Calculated properties

crystal; symmetry; case; method; remark; calculated minimum direct band gap [eV]; experiment
zinc-blende gallium(III) arsenide; F-43m, #216; (110) facet, thickness t = 8.0 Å; DFT (r2SCAN); -; 1.669; bulk GaAs (zincblende, F-43m): band gap 1.4 eV
TiO2; -; (100) film, about 9 Å thick; hybrid DFT (HSE06); -; 3.910; -
BiSb; R3m; (11-20) surface, 8.8 Å film; DFT-PBEsol; doubtful: the gap is so narrow that the bands may be crossed or inverted; 0.327; -
Nb2O5; Pmmn; (010) surface, 6.4 Å film; HSE06@PBE; -; 4.749; bulk Nb2O5 (orthorhombic, Pbam): band gap 3.5 eV
ordered AlP0.5As0.5; R3m, #160; -; PBEsol+D3(BJ); -; 2.112; -
ordered Hf0.5Zr0.5C; R-3m, #166; (10-10) facet, thickness t = 3.8 Å; DFT-PBE; -; 0.498; -
SnPtS4; C2/m, #12; nanosheet, layer count 3; PBE0@PBE; -; 2.578; -
B1 lead(II) selenide; -; -; HSE06@PBE; -; 0.757; smallest direct gap 0.29 eV (rocksalt, 300 K)